First-principles data

Task: estimate the r2SCAN + spin-orbit coupling result for orthorhombic RbTl3Cl4 (Cmmm).
Answer: SOC-induced valence-band spin splitting 0.00 meV, valence-band spin-splitting coefficient α 0.00 eV Å, energy separation of the spin-split conduction bands 0.00 meV and spin-splitting coefficient α_CB 0.00 eV Å

Task: estimate the r2SCAN + spin-orbit coupling result for orthorhombic La2NCl3 (Ibam).
Answer: SOC-induced valence-band spin splitting 0.00 meV, valence-band spin-splitting coefficient α 0.00 eV Å, energy separation of the spin-split conduction bands 0.00 meV and spin-splitting coefficient α_CB 0.00 eV Å

Q: What does r2SCAN + spin-orbit coupling give for eringaite (Ca3Sc2Si3O12)?
A: The SOC-induced valence-band spin splitting is 0.00 meV, the valence-band spin-splitting coefficient α is 0.00 eV Å, the energy separation of the spin-split conduction bands is 0.00 meV and the spin-splitting coefficient α_CB is 0.00 eV Å.

Task: estimate the r2SCAN + spin-orbit coupling result for triclinic C14H12ClNO2 (P-1).
Answer: SOC-induced valence-band spin splitting 0.00 meV, valence-band spin-splitting coefficient α 0.00 eV Å, energy separation of the spin-split conduction bands 0.00 meV and spin-splitting coefficient α_CB 0.00 eV Å

Task: estimate the r2SCAN + spin-orbit coupling result for trigonal BaZnBe2(BO3)2F2 (P-3).
Answer: SOC-induced valence-band spin splitting 0.00 meV, valence-band spin-splitting coefficient α 0.00 eV Å, energy separation of the spin-split conduction bands 0.00 meV and spin-splitting coefficient α_CB 0.00 eV Å

Q: What does r2SCAN + spin-orbit coupling give for SrPb2Br6 (C2/m)?
A: The SOC-induced valence-band spin splitting is 0.00 meV, the valence-band spin-splitting coefficient α is 0.00 eV Å, the energy separation of the spin-split conduction bands is 0.00 meV and the spin-splitting coefficient α_CB is 0.00 eV Å.

Q: What does r2SCAN + spin-orbit coupling give for Rb2LiCaBr5 (Cmc21)?
A: The SOC-induced valence-band spin splitting is 0.00 meV and the energy separation of the spin-split conduction bands is 0.00 meV.

Task: estimate the r2SCAN + spin-orbit coupling result for orthorhombic C7H8N2O3 (Pnma).
Answer: SOC-induced valence-band spin splitting 0.00 meV, valence-band spin-splitting coefficient α 0.00 eV Å, energy separation of the spin-split conduction bands 0.00 meV and spin-splitting coefficient α_CB 0.00 eV Å

Q: What does r2SCAN + spin-orbit coupling give for triclinic C15H17N5O2 (P-1)?
A: The SOC-induced valence-band spin splitting is 0.00 meV, the valence-band spin-splitting coefficient α is 0.00 eV Å, the energy separation of the spin-split conduction bands is 0.00 meV and the spin-splitting coefficient α_CB is 0.00 eV Å.

Task: estimate the r2SCAN + spin-orbit coupling result for RbKThBr6 (P-31c).
Answer: SOC-induced valence-band spin splitting 0.00 meV, valence-band spin-splitting coefficient α 0.00 eV Å, energy separation of the spin-split conduction bands 0.00 meV and spin-splitting coefficient α_CB 0.00 eV Å

Task: estimate the r2SCAN + spin-orbit coupling result for CePaAsN2 (I4mm).
Answer: SOC-induced valence-band spin splitting 0.00 meV, valence-band spin-splitting coefficient α 0.20 eV Å and energy separation of the spin-split conduction bands 90 meV

Task: estimate the r2SCAN + spin-orbit coupling result for monoclinic InWO4F (C2/m).
Answer: SOC-induced valence-band spin splitting 0.00 meV, valence-band spin-splitting coefficient α 0.00 eV Å, energy separation of the spin-split conduction bands 0.00 meV and spin-splitting coefficient α_CB 0.00 eV Å

Task: estimate the r2SCAN + spin-orbit coupling result for hexagonal Cs2CeGe3O9 (P63/m).
Answer: SOC-induced valence-band spin splitting 0.00 meV, valence-band spin-splitting coefficient α 0.00 eV Å, energy separation of the spin-split conduction bands 0.00 meV and spin-splitting coefficient α_CB 0.00 eV Å

Q: What does r2SCAN + spin-orbit coupling give for BaMgPF (P4/nmm)?
A: The SOC-induced valence-band spin splitting is 0.00 meV, the valence-band spin-splitting coefficient α is 0.00 eV Å, the energy separation of the spin-split conduction bands is 0.00 meV and the spin-splitting coefficient α_CB is 0.00 eV Å.

Q: What does r2SCAN + spin-orbit coupling give for trigonal Sr6N3Br2F (P-3m1)?
A: The SOC-induced valence-band spin splitting is 0.00 meV, the valence-band spin-splitting coefficient α is 0.00 eV Å, the energy separation of the spin-split conduction bands is 0.00 meV and the spin-splitting coefficient α_CB is 0.00 eV Å.

Task: estimate the r2SCAN + spin-orbit coupling result for monoclinic Zr2OS3 (C2/m).
Answer: SOC-induced valence-band spin splitting 0.00 meV, valence-band spin-splitting coefficient α 0.00 eV Å, energy separation of the spin-split conduction bands 0.00 meV and spin-splitting coefficient α_CB 0.00 eV Å